Simulation summary

[r²SCAN with HSE06 band edges] Bi3(TeO6)(BO3) (P63), Te vacancy: transition level (4-/6-) above E_v = 1.93 eV, transition level (4-/6-) below E_c = 2.10 eV
[r²SCAN with HSE06 band edges] gamma-silicon nitride, interstitial N (N_{i}) (remark: further charges may be stable): ZPL (h⁺ capture at q = -1) = 2.61 eV, Franck–Condon relaxation energy on hole trapping by the -1 charge state = 0.83 eV, average vibrational quantum for hole capture by a center of charge -1 = 113 meV, lower bound to the Huang-Rhys S factor for hole capture at a centre in charge state -1 = 7.3, classical activation barrier to radiationless hole capture at a centre of charge -1 = 0.97 eV, vertical emission energy for radiative hole capture by the -1 state = 1.79 eV
[r²SCAN with HSE06 band edges] GeSi2O6 (C2/c, monoclinic), Sb substitutional on Ge (Sb_{Ge}): unpaired electron count at charge +1 = 0.00, unpaired electron count at charge 0 = 1, unpaired electron count at charge -1 = 0.00
[r2SCAN meta-GGA] Cs3HSe2O8(100) (P2_1/m, monoclinic), terminated by 2 Cs over 2 O: outward shift δz of outer Cs atoms with respect to mid-slab = -0.20 Å
[r2SCAN meta-GGA] NiCaAs(10-10) (P-6m2, hexagonal), terminated by Ni over As: workfunction = 4.42 eV
[PBE0] α-quartz silica (P3_221, trigonal), As-S pair (As_{Si}–S_{O}): donor level (+/0) above E_v = 4.68 eV, acceptor level (0/-) above E_v = 4.69 eV
[r²SCAN+rVV10 with HSE06 band edges] ZnCdTe2 (Cm, monoclinic), antisite Cd on the Zn sublattice (Cd_{Zn}), under growth conditions most conducive to the defect, on the 2a site at (0.49, 0, 0.49): formation energy in the 0 charge state with the Fermi level at the valence band maximum = 0.03 eV
[r²SCAN+rVV10 with HSE06 band edges] ScPSe3S (P-1, triclinic), interstitial Se (Se_{i}), in the growth regime where the defect forms most readily (remark: further charges may be stable): formation energy in the +2 charge state with the Fermi level at the valence band maximum = 0.03 eV, formation energy in the +1 charge state with the Fermi level at the valence band maximum = 0.56 eV, formation energy in the 0 charge state with the Fermi level at the valence band maximum = 1.30 eV
[HSE06 hybrid DFT] Nb2Se9(1-10) (P-1, triclinic), terminated by Se over Se and Se, from the bulk band edges: ionization potential (IP) = 5.26 eV
[r²SCAN with HSE06 band edges] ZnSr2O3 (Pnma, orthorhombic), antisite Zn on the Sr sublattice (Zn_{Sr}), 4c site (0.22, 0.25, 0.95), most favorable growth conditions for this defect: formation energy with the Fermi level at midgap = 1.31 eV
[r2SCAN meta-GGA] HfMg3Sc4(001) (P4/mmm, tetragonal), terminated by Sc over Hf: workfunction = 2.86 eV
[r2SCAN meta-GGA] L12 AuCu3(111) (Pm-3m, cubic), terminated by AuCu3 over AuCu3: E_surf = 1.33 J m⁻²
[r2SCAN meta-GGA] ZnxPd1−xS (x = 0.867) (F-43m, cubic), statistically disordered mixed crystal: ΔE_mix = 49.1 meV atom⁻¹, regular-solution coefficient of the mixing energy = 0.850 eV per shared site, net spin magnetization = 0.03 μB/atom, density ρ = 4.39 g/cc, unit-cell volume increase over the Vegard value = -0.5 %
[r2SCAN meta-GGA] fcc palladium hydride(331), terminated by H over Pd and, on the other side, terminated by Pd over H: average surface formation energy = 0.90 J m⁻², mean direction-averaged surface stress (tensile positive) = 1.0 N/m
[r²SCAN+rVV10] AlCs3P2(001) (P2_1/c, monoclinic), terminated by Cs over Cs, P, Cs, P, Cs, Cs and Al: E_surf = 0.33 J m⁻²
[r²SCAN with HSE06 band edges] trigonal potassium hexafluorogermanate, Ga substitutional on Ge (Ga_{Ge}), in the growth regime where the defect forms most readily (remark: further charges may be stable): formation energy in the 0 charge state with the Fermi level at the valence band maximum = 0.33 eV, formation energy in the -1 charge state with the Fermi level at the valence band maximum = 3.79 eV
[r²SCAN with HSE06 band edges] VZnAgO4 (I-4, tetragonal), Co substitutional on Zn (Co_{Zn}) (remark: further charges may be stable): unpaired electron count at charge +2 = 5, unpaired electron count at charge +1 = 4, unpaired electron count at charge 0 = 3
[HSE06 hybrid DFT] θ-alumina (C2/m, monoclinic), N-vacancy pair (N_{O}–V_{Al}) (remark: N_O–v_Al(+4) may not be converged; N_O–v_Al can rearrange into a lower defect; shallow levels aren't counted): highest stable charge state q_max = 4 e
[HSE06 hybrid DFT] alpha-vanadium pentoxide (Pmmn, orthorhombic), Mo substitutional on vanadium (Mo_{V}) (remark: further charges may be stable): donor level (+/0) above E_v = 2.44 eV, donor level (+/0) below E_c = 0.93 eV
[r²SCAN with HSE06 band edges] luzonite-type Ga3InP4, antisite P on the Ga sublattice (P_{Ga}), in the growth regime where the defect forms most readily: formation energy with the Fermi level at midgap = 1.96 eV
[r²SCAN+rVV10] C28H28Br2Cd2N4O10 (P-1), (011) surface, ending in H over H and H: mean of the two principal surface stresses (tension positive) = 0.0 N/m
[r²SCAN+U] VxTi1−xO2 (x = 0.5) (C2/m, monoclinic), statistically disordered mixed crystal: ΔE_mix = 10.5 meV atom⁻¹, regular-solution coefficient of the mixing energy = 0.126 eV per shared site, net spin magnetization = 0.17 μB/atom, density ρ = 3.85 g/cc, unit-cell volume increase over the Vegard value = 0.4 %
[r2SCAN meta-GGA] Nb8SrO14(110) (Pbam, orthorhombic), terminated by Nb over 2 O, from the bulk band edges: EA = 4.19 eV
[r2SCAN meta-GGA] Al2MgCa2Si3O12(001) (P-1, triclinic), terminated by O over O and O: outward shift δz of outer O atoms with respect to mid-slab = -0.55 Å
[PBE0] HZO (Pc, monoclinic), Al-Ta pair (Al_{Hf}–Ta_{Hf}), ordered alloy (remark: some electrons of Al_Hf–Ta_Hf(-4) may be the host's own; Al_Hf–Ta_Hf(-4) may not be converged; some electrons of Ta_Hf(-3) may be the host's own): pair binding energy (> 0 is attractive) for (Al_{Hf}–Ta_{Hf})⁴⁻ from Al_{Hf}⁻ + Ta_{Hf}³⁻ = -0.22 eV
[HSE06 hybrid DFT] PtSi3P2(014) (P1, triclinic), terminated by PtSi2.5P1.5 (out of PtSi3P2) over PtSi3P2, from the bulk band edges: ionization potential (IP) = 5.07 eV
[HSE06 hybrid DFT] AlGaZn3Se6 (R3, rhombohedral), Ga vacancy (V_{Ga}): triple acceptor level (2-/3-) above E_v = 1.52 eV, triple acceptor level (2-/3-) below E_c = 1.06 eV
[r²SCAN with HSE06 band edges] GaAl3P4 (P-43m), O on P's site, in the growth that favours it most: formation energy in the +1 charge state with the Fermi level at the valence band maximum = 1.05 eV, formation energy in the -1 charge state with the Fermi level at the valence band maximum = 4.52 eV
[r2SCAN meta-GGA] Cu3Al (I4/mmm), (001) surface, ending in CuAl over 2 Cu: workfunction = 4.47 eV
[r2SCAN meta-GGA] Zr5Si1.5Pt1.5 (P6_3/mcm, hexagonal), statistically disordered mixed crystal: formation energy per atom = -0.85 eV atom⁻¹
[r2SCAN meta-GGA] CrHoB4(211) (Pbam, orthorhombic), terminated by CrHoB4 over CrHoB4: mean of the two principal surface stresses (tension positive) = 1.4 N/m
[r²SCAN+rVV10] PbxAg1−xSe (x = 0.633) (Fm-3m, cubic), statistically disordered mixed crystal: formation energy per atom = -0.40 eV atom⁻¹